{"formula": "Pt2BiTe3", "sg": "P-3m1, trigonal", "case": "In at the Bi position (InBi), 1 in every 6 substituted", "xc": "mBEEF", "DOS within ~0.4 eV of E_F [states/eV per atom]": 0.404}
{"formula": "Ba2Zn2GeSn", "sg": "P-6m2", "case": "Ga substituting for Sn, 1 in 4", "xc": "HSE12s", "remark": "doubtful: the average over energy may be far from the value at the Fermi level itself, and can even change the other way", "DOS within ~0.4 eV of E_F [states/eV per atom]": 0.265}
{"formula": "La5Ir2Sb", "sg": "Fmmm", "case": "Bi substituting for Sb, 1 in 4", "xc": "DFT (PBEsol)", "DOS within ~0.4 eV of E_F [states/eV per atom]": 0.927}
{"formula": "Mn6In3GaAl2", "sg": "Cm, monoclinic", "xc": "DFT (PBEsol)", "DOS within ~0.4 eV of E_F [states/eV per atom]": 0.600, "spin polarization near the Fermi level [%]": -35.87, "largest atomic spin magnetic moment [μB]": 2.629, "formation energy referenced to the Cmmm phases of Mn3Ga2Al and Mn3In2Al [meV per atom]": 19.39}
{"formula": "MoPAs", "sg": "C2/m, monoclinic", "xc": "DFT (PBEsol)", "DOS within ~0.4 eV of E_F [states/eV per atom]": 0.304}
{"formula": "MgPd4As2", "sg": "P1", "case": "neutral Pd interstitial, 28-atom cell", "xc": "r2SCAN meta-GGA", "DOS within ~0.4 eV of E_F [states/eV per atom]": 0.335}
{"formula": "Y3AlO", "sg": "Pm-3m", "xc": "r2SCAN meta-GGA", "DOS within ~0.4 eV of E_F [states/eV per atom]": 0.564}
{"formula": "Ca2CuN2", "sg": "I4/mmm, tetragonal", "case": "neutral Ca vacancy (VCa), supercell of 25 atoms", "xc": "DFT-LDA", "DOS within ~0.4 eV of E_F [states/eV per atom]": 0.666}
{"formula": "TiTaFeCo", "sg": "F-43m, cubic", "case": "neutral Ta on the Fe site (TaFe), supercell of 32 atoms", "xc": "DFT (PBEsol)", "DOS within ~0.4 eV of E_F [states/eV per atom]": 0.918, "spin polarization near the Fermi level [%]": 22.46, "largest atomic spin magnetic moment [μB]": 0.933}
{"formula": "La2Cr2CSi2", "sg": "I4/mmm, tetragonal", "case": "Sb at the Si position (SbSi), 25% Sb-doped", "xc": "r2SCAN meta-GGA", "DOS within ~0.4 eV of E_F [states/eV per atom]": 0.835}
{"formula": "Sr3Fe2CoO9", "sg": "P-3m1, trigonal", "case": "Ca at the Sr position (CaSr) (site 2 of 2), 1 in every 9 substituted", "xc": "HSE06 hybrid DFT", "remark": "doubtful: the cells may be in different spin or electronic states, so their differences needn't come from the stated change", "DOS within ~0.4 eV of E_F [states/eV per atom]": 0.075, "spin polarization near the Fermi level [%]": 98.29, "total spin magnetic moment of the cell [μB]": 33, "largest atomic spin magnetic moment [μB]": 3.604}
{"formula": "Pt12PdIn3", "sg": "P4/mmm, tetragonal", "xc": "SCAN+rVV10", "DOS within ~0.4 eV of E_F [states/eV per atom]": 0.788}
{"formula": "Zr2S", "sg": "P-3m1, trigonal", "xc": "GFN1-xTB (tight binding)", "DOS within ~0.4 eV of E_F [states/eV per atom]": 4.108}
{"formula": "Ti3Cr2C2N3", "sg": "R-3m, rhombohedral", "case": "neutral Ti vacancy (VTi) (next to 3 C and 3 N), supercell of 40 atoms", "xc": "OFR2", "DOS within ~0.4 eV of E_F [states/eV per atom]": 0.432, "spin polarization near the Fermi level [%]": 40.98, "total spin magnetic moment of the cell [μB]": 18.29, "largest atomic spin magnetic moment [μB]": 2.402}
{"formula": "Pt5S5Se4Te", "sg": "P3m1", "case": "neutral S vacancy (site 5 of 5), 45-atom cell", "xc": "TM", "DOS within ~0.4 eV of E_F [states/eV per atom]": 0.268}
{"formula": "Y4FeGe8", "sg": "Pmm2, orthorhombic", "case": "neutral native Ge interstitial (Ge_i), supercell of 26 atoms", "xc": "r2SCAN meta-GGA", "DOS within ~0.4 eV of E_F [states/eV per atom]": 0.393, "spin polarization near the Fermi level [%]": -18.76, "total spin magnetic moment of the cell [μB]": 3.729, "largest atomic spin magnetic moment [μB]": 1.818}
{"formula": "Pd5Al3", "sg": "Pbam, orthorhombic", "xc": "HSE06 hybrid DFT", "DOS within ~0.4 eV of E_F [states/eV per atom]": 0.260}
{"formula": "MgMoRh2", "sg": "P4/mmm, tetragonal", "xc": "r2SCAN+SOC", "DOS within ~0.4 eV of E_F [states/eV per atom]": 0.630}
{"formula": "D03 Fe3Al", "case": "Zr at the Al position (ZrAl), 1 in every 8 substituted", "xc": "r2SCAN+rVV10", "DOS within ~0.4 eV of E_F [states/eV per atom]": 0.714, "spin polarization near the Fermi level [%]": -49.31, "total spin magnetic moment of the cell [μB]": 58.76, "largest atomic spin magnetic moment [μB]": 2.725}
{"formula": "Sc6Ga2O", "sg": "Fm-3m", "xc": "DFT (PBEsol)", "DOS within ~0.4 eV of E_F [states/eV per atom]": 0.963}
{"formula": "Ba3Cu3Si2", "sg": "R-3m, rhombohedral", "case": "neutral Ba on the Cu site (BaCu), supercell of 32 atoms", "xc": "HSE06 hybrid DFT", "DOS within ~0.4 eV of E_F [states/eV per atom]": 0.424}
{"formula": "Sc2Pt4AlGe", "sg": "Amm2", "case": "neutral Al-on-Pt antisite (next to 1 Al, 2 Ge, 4 Pt and 4 Sc), 24-atom cell", "xc": "HISS", "DOS within ~0.4 eV of E_F [states/eV per atom]": 0.238}
{"formula": "Cr3Si-type Ti3Pt", "case": "Ca at the Pt position (CaPt), 1 in every 8 substituted", "xc": "r2SCAN meta-GGA", "DOS within ~0.4 eV of E_F [states/eV per atom]": 1.117}
{"formula": "PtTe2", "sg": "P-3m1", "xc": "r2SCAN+SOC", "DOS within ~0.4 eV of E_F [states/eV per atom]": 0.390}
{"formula": "Zr4CoGa", "sg": "P4/mcc", "case": "neutral Ga-on-Co antisite, 24-atom cell", "xc": "DFT-LDA", "DOS within ~0.4 eV of E_F [states/eV per atom]": 1.246}
{"formula": "NiAg2CuO4", "sg": "P2/m, monoclinic", "case": "Mg at the Ni position (MgNi), 1 in every 4 substituted", "xc": "r2SCAN meta-GGA", "remark": "doubtful", "DOS within ~0.4 eV of E_F [states/eV per atom]": 0.207, "spin polarization near the Fermi level [%]": -74.90, "total spin magnetic moment of the cell [μB]": 6, "largest atomic spin magnetic moment [μB]": 1.064}
{"formula": "SrN", "sg": "C2/m, monoclinic", "case": "P at the N position (PN) (6-fold site), 1 in every 16 substituted", "xc": "HSE06 hybrid DFT", "DOS within ~0.4 eV of E_F [states/eV per atom]": 0.313}
{"formula": "MoPd6Al", "sg": "P4/mmm", "case": "Pb substituting for Al, 1 in 4", "xc": "DFT (PBEsol)", "DOS within ~0.4 eV of E_F [states/eV per atom]": 0.701, "spin polarization near the Fermi level [%]": 13.44, "total spin magnetic moment of the cell [μB]": 2.601, "largest atomic spin magnetic moment [μB]": 0.534}
{"formula": "VW2", "sg": "I4/mmm, tetragonal", "xc": "HSE06 hybrid DFT", "DOS within ~0.4 eV of E_F [states/eV per atom]": 0.420}
{"formula": "GdIr2Si2", "sg": "I4/mmm", "case": "Ga substituting for Si, 1 in 10", "xc": "r2SCAN meta-GGA", "remark": "not the ground state", "DOS within ~0.4 eV of E_F [states/eV per atom]": 0.304, "spin polarization near the Fermi level [%]": 3.03, "total spin magnetic moment of the cell [μB]": 35.55, "largest atomic spin magnetic moment [μB]": 7.091}
{"formula": "bcc Ta", "xc": "DFT-LDA", "DOS within ~0.4 eV of E_F [states/eV per atom]": 1.378}
{"formula": "MgZr2N", "sg": "R3m", "case": "neutral N vacancy, 28-atom cell", "xc": "HSE06 hybrid DFT", "DOS within ~0.4 eV of E_F [states/eV per atom]": 0.461}